Within r2SCAN, cadmium chromium sulfide thiospinel (no spin) is found to have an energy relative to the FM-initialized state of 2246 meV per Cr atom.